DFT results

At the r2SCAN on r2SCAN+rVV10 geometries level, a vacancy of O at the head-to-tail 90° domain wall on (011) in polar orthorhombic (Pca21) HfO2 (a twin that exchanges b and c, by the operation (a,c,b), charge +2, defect at (0.25, 0.75, 0.75) of the non-polar parent's cell, 3-fold O site, one defect per 74 Å² of wall) (remark: not checked against measurements; the periodic cell distorts the wall's potential step; uncorrected for its images' field, which can attract the wall) shows an absolute value of the defect energy difference between the two domains of 0.000 eV.

According to a collision-limit estimate on PBE0-D3(BJ), the gas-phase reaction Zr(NHtBu)(OMe)3 → Zr(OMe)3 + NHtBu (remark: not checked against measurements) has a log10(k∞,max/s⁻¹) at 200 °C of -20.8, a log10(k∞,max/s⁻¹) at 300 °C of -13.5 and a log10(k∞,max/s⁻¹) at 400 °C of -8.4.

At the r2SCAN+rVV10 level, an N atom (bonded to 2 C and Hf) of intact adsorbed HfCp(NMe2)3 on clean (-111) face of ZrO2 in the monoclinic phase (surface coverage 0.75 nm⁻²) shows a shortest N–C bond length of 1.45 Å, a longest N–C bond length of 1.46 Å, a length of the N–Hf bond of 2.12 Å and a height above the topmost non-hydrogen atom of the adsorbate-free surface of 2.3 Å.

At the HSE06 hybrid DFT level, a Cr-on-Ga substitution in IGZO (InGaZnO4) [P2/m, No. 10] (Ga and Zn ordered in rows, charge +2, spin 1/2, about Cs symmetry, nucleus: O with 1 Cr at 1.63 Å and 2 Zn at 2.16 Å, 1.63 Å from the atom with the most spin) shows an isotropic part of the ¹⁷O hyperfine tensor of 7.96 MHz, a ¹⁷O dipolar hyperfine coupling T (A∥ = a_iso + 2T) of 6.94 MHz, an oxygen-17 quadrupole coupling constant (QCC) of -1.94 MHz, an EFG asymmetry parameter η of 0.33, a Voronoi spin population of the atom of -0.101 electrons and a site-projected net spin of s character (PAW sphere) of -0.002 electrons.

According to r2SCAN meta-GGA, the fcc Rh(111) / 4 atomic planes of CsCl-type NiAl(110) / fcc Rh(111) junction (listed from the bottom up, matched at 13:7:13 surface cells, strained by up to 1%, close-packed rows parallel, the two leads twinned) (remark: an idealized interface) has a d_int (NiAl to upper Rh) of 2.13 Å, a minimum Al–Rh separation across the NiAl/upper Rh interface of 2.45 Å and a minimum Ni–Rh separation across the NiAl/upper Rh interface of 2.53 Å.

According to DFT-LDA, wurtzite-type AlN with indium on 25% of the cation sites, segregated to every second (0001) plane (supercell of Al36In12N48, σ_ij = 0 for all components) (remark: not checked against measurements) has a lattice parameter a of 3.185 Å and a cell parameter c of 5.161 Å.

At the PBE0-D3(BJ)//ωB97X-D3(BJ) level, the gas-phase dissociative electron attachment e⁻ + RhF2(OH) → RhF(OH) + F⁻ (remark: not checked against measurements) shows a minimum energy thermochemically required for the reaction at 0 K of -0.26 eV.

At the HISS level, Cl-doped amorphous In-Zn-O (one Cl_O, In:Zn = 1:2) (remark: a learned potential made the glass; not checked against measurements; some of its traps are shallow in r2SCAN, and may ionise in a larger cell) shows a site-to-site variation (standard deviation) of the +1/-1 defect level of 0.50 eV.

According to PBEsol ΔSCF on r2SCAN+rVV10 geometries, a C atom (bonded to 2 H, O and C) of intact adsorbed SiMe3(OEt) on bare Mo(110) surface (surface coverage 0.89 nm⁻²) (remark: its lab check passed, but had no case like this) has a binding energy of the C 1s photoemission line (zero at the Fermi level, calibrated using one measured line) of 286.48 eV.

At the optB88-vdW//rev-vdW-DF2 level, star-C4 adsorbed on Si-terminated PtSi(011) (axes b < a < c) (star-C4: three bare carbon atoms around a fourth) (remark: the same calculation in rev-vdW-DF2 missed its lab check; the surface itself rearranges) shows a formation energy w.r.t. CH4(g) + H2(g) of 10.55 eV.

At the TASK on r2SCAN geometries level, Ge-doped 3C-SiC (F-43m) with 6.25% of the C sites substituted (3.0×10²¹ cm⁻³) (neutral dopants on a regular lattice, r2SCAN cell of the dopant-free crystal, SOC off) (remark: not checked against measurements) shows a doping-induced shift of the lowest sublevel of the split valence band edge of -0.698 eV, a spectral weight of the lowest sublevel of the split valence band edge of 40 %, a doping-induced shift of the second-lowest sublevel of the split valence band edge of 0.721 eV and a weight of the second-lowest split VBM level in the spectral function of 56 %.

At the r2SCAN meta-GGA level, an excess Cu atom in non-crystalline AlN (in the +1 charge state, mean over the most stable site of each cell) (remark: this method missed its lab check; a learned potential made the glass) shows a minimum interatomic distance to Cu of 1.84 Å.

According to HSE06 hybrid DFT, a vacancy of In next to a vacancy of O in bixbyite In2O3 [Ia-3] (charge 0, spin 1/2, on the In site with 6 O at a mean 2.19 Å, about C1 symmetry, nucleus: O with 3 In at 2.17 to 2.28 Å, with the most spin) (remark: this charge is never the stable one) has an oxygen-17 hyperfine interaction tensor eigenvalue closest to zero of 79.6 MHz, a ¹⁷O HFC principal value A_ii (second largest in magnitude) of 80.0 MHz, a ¹⁷O HFC principal value A_ii (greatest in magnitude) of -315 MHz and a core contribution to the ¹⁷O Fermi contact term of 114 MHz.

According to r2SCAN meta-GGA, an O atom (bonded to 2 In and 2 Zn at 2.01 to 2.29 Å) in amorphous oxide of In and Zn in the atomic ratio 1:3 (pristine, quenched model 4) (remark: such values missed their lab check; a learned potential made the glass) has a ¹⁷O C_Q of 3.39 MHz and an EFG asymmetry parameter η of 0.83.

According to LAK on r2SCAN geometries, a Ga atom (bonded to 5 O at 1.86 to 1.98 Å) in a-Ga2O3 (pristine, quenched model 3) (remark: such values missed their lab check; a learned potential made the glass) has a C_Q (e²qQ/h) of ⁷¹Ga of 9.9 MHz.

According to RPBE on rescaled r2SCAN geometries, a freestanding [111]-oriented nanowire, 0.94 nm in diameter, of tungsten (W) [Im-3m, No. 229] (12-atom repeat unit) has a N(E_F) of 1.02 states/(eV atom).

At the DFT (PBEsol) level, Ga/Ta-substituted SrHfO3 in the perovskite structure (1 Hf-site Ga and 1 Hf-site Ta per 8 f.u.) (zero-stress geometry in P-1, lowest-energy atomic arrangement found, axes chosen so that a_pc ≤ b_pc ≤ c_pc) (remark: not checked against measurements) shows a lattice parameter a of 4.036 Å, a b lattice parameter of 4.039 Å, a unit-cell edge length c of 4.047 Å, a volume per formula unit of 65.97 Å³, an average inter-octahedral bond angle at the shared anions of 158.8 deg and a maximum deviation from 90° of the angles between lattice vectors of 0.2 deg.

According to r2SCAN meta-GGA, wurtzite GaN with Nd on 25% of the cation sites (stress-free, one quasi-random Ga36Nd12N48 cell) (remark: not checked against measurements) has a lattice parameter a of 3.372 Å and a cell parameter c of 5.380 Å.

According to ωB97M-V//ωB97X-D3(BJ), the gas-phase dissociative ionization e⁻ + MoCp2(OMe)2 → MoCp2(OMe) + OCH3⁺ (rearranged) + 2 e⁻ (remark: not checked against measurements) has a minimum energy thermochemically required for the reaction at 0 K of 9.44 eV.

According to ωB97X-D3(BJ), gaseous CHFI2⁻ (doublet, anion of: fluorodiiodomethane) has a Hirshfeld spin density on H of 0.03, a Hirshfeld spin density on F of 0.06, a minimum Hirshfeld spin population on any I atom of 0.14 and a most positive spin population of an individual iodine atom from Hirshfeld analysis of 0.29.

According to rev-vdW-DF2, CH3CH2CH* on Ir(111) (remark: this method missed its lab check) has a formation energy w.r.t. CH4(g) + H2(g) of 1.60 eV.

According to PW6B95-D3(BJ)//ωB97X-D3(BJ), the pre-reaction complex of the gas-phase oxidative addition IrCl(CO)2 + H2O → IrH(OH)Cl(CO)2 (calculated as a singlet) (remark: not checked against measurements) has an enthalpy relative to the separated reactants at 298 K of -101.5 kJ mol⁻¹.

According to r2SCAN+rVV10, the band of the symmetric N-H stretch of hydrogen-bonded NH2 bonded to Si (one mode per cell) at the reacting site after the step Mo(CO)6 → Mo(CO)5* + CO on β-Si3N4(0001) with 6.0 NH2 and 6.0 NH per nm² (1.5 nm² cell) (remark: the product may have lower forms) has a mean internuclear distance r of the bonds taking part in the stretch of 1.011 Å, an axial component of the bond's Cartesian interatomic force constant of 41.7 eV/Å² and a hydrogen-bond length from H to N or O of 2.19 Å.

At the LAK on r2SCAN geometries level, an O atom (bonded to 2 Ga and 1 Zn; 3.13 Å from the defect) at interstitial H (charge +1; as a hydroxyl; nearest metals Ga at 2.4 Å, Zn at 2.6 Å, Zn at 2.8 Å, Ga at 2.8 Å and In at 3.0 Å) in non-crystalline In–Ga–Zn oxide with [In]:[Ga]:[Zn] = 1:1:2 (remark: such values missed their lab check; a learned potential made the glass) shows a ¹⁷O C_Q of -3.92 MHz.

According to ωB97M(2)//PBE0-D3(BJ), the gas-phase reaction GaMe2(CH2tBu) → GaMe2 + CH2tBu (remark: not checked against measurements) has a bond dissociation energy at 298 K (as an enthalpy) of 310.6 kJ mol⁻¹.

At the harmonic transition-state theory on RPBE//rev-vdW-DF2 level, the reaction CH2CH* → CH2C* + H* on Al-terminated Al3Ta(110) shows a log10 of the forward rate coefficient in s⁻¹ at 200 °C of 3.6, a log10 of the forward rate coefficient in s⁻¹ at 300 °C of 5.2, a log10 of the forward rate coefficient in s⁻¹ at 400 °C of 6.3 and a log10 of the reverse rate coefficient in s⁻¹ per surface site at 300 °C, for unit coverages of the reacting species of 10.1.

At the r2SCAN meta-GGA level, a (211) slab of magnesium oxide (MgO) [Fm-3m, No. 225] (O atom 1.41 Å beneath the outermost atom of a slab with a stepped cut, thickness 15.4 Å, in-plane cell 5.93 Å × 7.27 Å) shows a q_Bader of -1.64 e and a shortest oxygen-magnesium distance of 1.9 Å.

At the r2SCAN meta-GGA level, a Zn atom (bonded to 4 O; 3.75 Å from the defect) at an O vacancy holding one H (charge +1; as H on metal; the missing O was bonded to 3 Ga; nearest metals Ga at 1.8 Å, Ga at 2.0 Å, Ga at 2.3 Å, Ga at 3.3 Å and Zn at 3.4 Å) in amorphous Ga-Zn oxide (Ga:Zn = 2:1) (remark: not checked against measurements; a learned potential made the glass; without the cell's charged background, about 0.2 eV higher per unit of positive charge; with the core hole its sign may differ) shows an initial-state Zn 1s core-level shift (CLS) from the mean Zn binding energy in the defect-free film of -0.01 eV and a Zn 1s binding energy shift in the initial-state approximation, relative to the same atom without the defect of 0.01 eV.

According to rev-vdW-DF2 on r2SCAN+rVV10 geometries, isolated Y atom on defective free-standing ML 1T-SnS2 (one V_S, upper S sublayer) (remark: not checked against measurements; a trap on the path costs more to leave; from below, a trap on the path costs more to leave) has an energy barrier for penetration through the sheet from above, measured from the landing site of 0.53 eV and an out-of-plane diffusion barrier across the sheet from the bottom side, from the landing site of 1.19 eV.

According to LAK on r2SCAN geometries, an In atom (neighbours O at 2.13, 2.13, 2.20 and 2.33 Å; nearest metal Zn at 3.07 Å; 2.05 Å from the defect) with the most spin in its sphere at an O vacancy (charge +1; the missing O was bonded to 3 In; nearest metals In at 2.1 Å, In at 2.3 Å, In at 3.0 Å, Zn at 3.4 Å and Zn at 3.4 Å) in non-crystalline In–Ga–Zn oxide with [In]:[Ga]:[Zn] = 3:1:2 (remark: a learned potential made the glass; it may ionize in a larger cell; this form is never the stable one in HSE06) has a spin-up minus spin-down s-electron count in the atomic PAW sphere of 0.148 electrons, a l = 1 projected spin population in the atom's PAW augmentation sphere of 0.085 electrons and a d contribution to the atomic spin moment inside the PAW sphere of -0.004 electrons.

At the r2SCAN+rVV10 level, interstitial K in alpha-SnO [P4/nmm] shows a shortest K–O separation, defect charge +1 of 2.54 Å.

According to RPBE//rev-vdW-DF2, the reaction SiH4* + Cl* → SiH3* + HCl* on Si-terminated C54-TiSi2(111) precovered with 10.3 Cl per nm² (in-plane cell area 1.36 nm²) (remark: the surface itself rearranges; the layer rearranges into a lower form than its reference; the layer has a lower arrangement that the search missed; the layer rearranges into a higher form than its reference, and a lower one may exist; may include a further rebuilding of the surface; a lower path may have been missed; only an estimate, as no saddle converged) has an activation energy E_a (reference: reactants adsorbed separately) of 2.72 eV.